hexagonal LiTaO2 (space group #194) by DFT-PBE => density 9.39 g/cm³, energy above competing phases -8 meV/atom, cohesive energy 6.36 eV/atom